trigonal CaMgPt2Al2 (10-10) surface (P-3m1, trigonal), thickness t = 7.6 Å / r²SCAN / density of states within about 0.2 eV of the Fermi level: 0.422 states/eV per atom
VSnO2 (R-3m), (11-20) surface, 6.1 Å film / r²SCAN (remark: doubtful) / density of states within about 0.2 eV of the Fermi level: 0.320 states/eV per atom / spin polarisation near the Fermi level: 69.44 % / largest spin moment on one atom: 1.929 μB